With rev-vdW-DF2, we obtain for further Si atom added to Rh(211) with an existing Si coverage of 4.5 atoms nm⁻² (simulation cell of 1.78 nm² in the surface plane) (remark: this method missed its lab check on clean surfaces; the clean surface's cell may differ in width) a change in adsorption energy from the clean surface (positive if weaker) of 0.74 eV.
With RPBE//rev-vdW-DF2, we obtain for HCHO(ads) on Mo(110) precovered with cyclopentadienyl (Cp) groups at 2.3 per nm² (simulation cell of 1.75 nm² in the surface plane) (remark: the same calculation in rev-vdW-DF2 missed its lab check on clean surfaces; the clean surface's cell may differ in width) a change in adsorption energy from the clean surface (positive if weaker) of 0.24 eV.
Calculations on Ir(C2H4)2Cp adsorbed on Ir(111) precovered with 3.7 NH per nm² (simulation cell of 1.61 nm² in the surface plane) with RPBE//rev-vdW-DF2 (remark: the same calculation in rev-vdW-DF2 missed its lab check on clean surfaces; the layer has a lower arrangement that the search missed; the search may have missed a lower arrangement of the layer; it binds differently on the clean surface) yield a change in adsorption energy from the clean surface (positive if weaker) of -0.24 eV.
With RPBE//rev-vdW-DF2, we obtain for CH₃CH(CH₃)OH adsorbed on Ru(0001) precovered with 1.3 dmpd per nm² (1.59 nm² cell, dmpd: 2,4-dimethylpentadienyl) (remark: the same calculation in rev-vdW-DF2 missed its lab check on clean surfaces; the clean surface's cell may differ in width) a change in adsorption energy from the clean surface (positive if weaker) of 0.18 eV.
With r2SCAN+rVV10//rev-vdW-DF2, we obtain for adsorbed SiHCl₃ on Si-terminated Mo₃Si(110) carrying 14.8 pre-adsorbed F per nm² (simulation cell of 1.35 nm² in the surface plane) (remark: the same calculation in rev-vdW-DF2 missed its lab check on clean surfaces; the surface itself rearranges; the layer rearranges into a lower form than its reference; may include a further rebuilding of the surface; it binds differently on the clean surface) a change in adsorption energy from the clean surface (positive if weaker) of 0.16 eV.